Computed values

r2SCAN meta-GGA run on WRu2Ni in P4/mmm finished: elastic constant C13 = 260.1 GPa, elastic constant C33 = 440.4 GPa, elastic constant C44 = 210.2 GPa, Poisson's ratio (Hill average) = 0.282, longitudinal speed of sound in a polycrystal = 6.156 km/s, transverse speed of sound in a polycrystal = 3.393 km/s
PBEsol+D3 run on Rb2SrF2I2 in I4/mmm finished: elastic constant C13 = 6.95 GPa, elastic constant C33 = 40.24 GPa, elastic constant C44 = 8.66 GPa, Poisson's ratio (Hill average) = 0.253, longitudinal speed of sound in a polycrystal = 3.205 km/s, transverse speed of sound in a polycrystal = 1.843 km/s
GGA-PBEsol run on Mn5Tl2Al in I4/mmm (remark: not the ground state) finished: elastic constant C13 = 87.47 GPa, elastic constant C33 = 143.1 GPa, elastic constant C44 = 60.87 GPa, largest spin moment on one atom = 2.422 μB, Poisson's ratio (Hill average) = 0.308, longitudinal speed of sound in a polycrystal = 4.264 km/s
HSE06 hybrid DFT run on CdPtPd2 in P4/mmm finished: elastic constant C13 = 158.0 GPa, elastic constant C33 = 185.9 GPa, elastic constant C44 = 84.91 GPa, Poisson's ratio (Hill average) = 0.385, longitudinal speed of sound in a polycrystal = 4.002 km/s, transverse speed of sound in a polycrystal = 1.729 km/s
r2SCAN meta-GGA run on Mo8Co in I4/mmm finished: elastic constant C13 = 174.5 GPa, elastic constant C33 = 441.5 GPa, elastic constant C44 = 107.8 GPa, largest spin moment on one atom = 1.986 μB, Poisson's ratio (Hill average) = 0.312, longitudinal speed of sound in a polycrystal = 6.366 km/s
GGA-PBEsol run on CaLaMg in I4mm finished: elastic constant C13 = 25.96 GPa, elastic constant C33 = 33.55 GPa, elastic constant C44 = 26.45 GPa, Poisson's ratio (Hill average) = 0.284, longitudinal speed of sound in a polycrystal = 3.630 km/s, transverse speed of sound in a polycrystal = 1.992 km/s
r2SCAN meta-GGA run on Cr2InC in R3m finished: elastic constant C13 = 99.25 GPa, elastic constant C33 = 322.6 GPa, elastic constant C44 = 100.2 GPa, Poisson's ratio (Hill average) = 0.246, longitudinal speed of sound in a polycrystal = 6.469 km/s, transverse speed of sound in a polycrystal = 3.753 km/s
GGA-PBEsol run on MnCo2Tl3 in P4/mmm finished: elastic constant C13 = 79.81 GPa, elastic constant C33 = 116.1 GPa, elastic constant C44 = 38.03 GPa, largest spin moment on one atom = 3.486 μB, Poisson's ratio (Hill average) = 0.350, longitudinal speed of sound in a polycrystal = 3.200 km/s
DFT-LDA run on Y2Co5As2 in P4/mmm finished: elastic constant C13 = 120.2 GPa, elastic constant C33 = 216.9 GPa, elastic constant C44 = 78.82 GPa, largest spin moment on one atom = 0.389 μB, magnetocrystalline anisotropy (positive for an easy axis) = -0.026 meV/atom, magnetocrystalline anisotropy per volume (positive for an easy axis) = -0.291 MJ/m³
GGA-PBEsol run on Ti5Fe4Ir in P4/mmm finished: elastic constant C13 = 152.1 GPa, elastic constant C33 = 340.4 GPa, elastic constant C44 = 75.39 GPa, largest spin moment on one atom = 0.416 μB, Poisson's ratio (Hill average) = 0.320, longitudinal speed of sound in a polycrystal = 6.251 km/s
GGA-PBEsol run on PbTiTeO6 in P-6c2 finished: elastic constant C13 = 55.62 GPa, elastic constant C33 = 116.3 GPa, elastic constant C44 = 28.01 GPa, Poisson's ratio (Hill average) = 0.338, longitudinal speed of sound in a polycrystal = 4.915 km/s, transverse speed of sound in a polycrystal = 2.429 km/s
r2SCAN meta-GGA run on CsLiZnTe2 in I-4m2 finished: elastic constant C13 = 13.37 GPa, elastic constant C33 = 33.33 GPa, elastic constant C44 = 14.29 GPa, Poisson's ratio (Hill average) = 0.232, longitudinal speed of sound in a polycrystal = 2.948 km/s, transverse speed of sound in a polycrystal = 1.740 km/s